PBEsol predicts that Ag₃Cu₃Sn₂ [Pm] ((001) biaxial strain, ε = +0.8%) has a cell volume per atom of 16.1 Å³/atom.

PBE gives WNbCo₆ [P-6m2] a formation energy of -0.11 eV atom⁻¹.

PET-OMat-S (machine-learned potential) gives Ba₂Mn₂As₂O [P6₃/mmc] (remark: not the ground state) a bulk elastic modulus of 50 GPa.

PBE+D3(BJ) gives TaNb₃S₈ [P2/m] ((001) biaxial strain, ε = +1%) a cell volume per atom of 19.2 Å³/atom.

SevenNet-l3i5 (machine-learned potential) gives CdIn₂HfO₆ [P-6m2] a G_Hill of 17.19 GPa, a polycrystalline Young's modulus (Hill) of 49.18 GPa, a c11 of 193.0 GPa, a c12 of 186.2 GPa, a c13 of 75.86 GPa and a c33 of 115.3 GPa.

HSEsol gives a 2D slab of diphosphorus triselenide (uniaxial strain εyy = -1%, y in-plane and ⊥ shortest lattice vector) an ionization potential of 5.99 eV.

LAK gives a 2D slab of MoSeTe (uniaxial Δa/a0 = +1.5%, with a the shortest lattice vector) (remark: doubtful) an ionization potential of 4.79 eV.

SCAN gives Mo₂SSe₃ [P-6m2] (-1.5% biaxial strain in (0001), no Poisson relaxation) a reciprocal of the direction-averaged inverse hole effective mass of 1.214 m_0.

MACE-MPA-0 (machine-learned potential) predicts that WNi2Al [Fm-3m] has a G_Hill of 33.85 GPa, a polycrystalline Young's modulus (Hill) of 96.07 GPa, a c11 of 205.6 GPa, a c12 of 194.6 GPa, a c44 of 88.28 GPa and a Poisson's ratio (Hill) of 0.419.

PBEsol gives Cu2NiAl [Fm-3m] a formation energy of -0.23 eV atom⁻¹.

r²SCAN gives fluorite-type nickel disilicide (pressurized to 12 GPa) an electronic density of states near the Fermi level (within about 0.2 eV) of 0.258 states/eV per atom and a mean magnitude of the group velocity on the Fermi surface of 6.381 10⁵ m/s.

HSE06@PBE gives GaAl₂Sb₃ [Imm2] (uniaxial [010] strain of +2%) a calculated minimum direct band gap of 1.173 eV.